Q: What does transition-state theory on RPBE//r2SCAN+rVV10 give for the etch step (*Si)2(*SiF)SiF → (*Si)2SiF2 + *Si (F moving from its neighbour; once the site has reacted with 1 F2) on clean Si(100) surface in the p(2×2) buckled-dimer reconstruction (lateral cell area of 1.18 nm²) (remark: r2SCAN+rVV10 missed its lab check on barriers)?
A: The log10 of the rate coefficient for barrier crossing in s⁻¹ at 25 °C is -17.4, the log10 of the rate coefficient for barrier crossing in s⁻¹ at 250 °C is -4.3 and the log10 of the rate coefficient for barrier crossing in s⁻¹ at 600 °C is 2.7.

Q: What does transition-state theory on ωB97M-V//r2SCAN+rVV10 give for the reaction O-GaEt2* → O-GaHEt* + CH2=CH2 (β-hydride elimination; following O-H* + GaEt3 → O-GaEt2* + C2H6; the grafted Ga is bonded to one O and one OH of the surface) on α-cristobalite SiO2(101) with 4.9 single silanols per nm² (1.63 nm² cell) (remark: not checked against measurements)?
A: The log10 of the rate coefficient for crossing the barrier, in s⁻¹, at 100 °C is -15.1, the log10 of the rate coefficient for crossing the barrier, in s⁻¹, at 200 °C is -9.1, the log10 of the rate coefficient for crossing the barrier, in s⁻¹, at 300 °C is -5.2 and the log10 of the rate coefficient for crossing the barrier, in s⁻¹, at 400 °C is -2.4.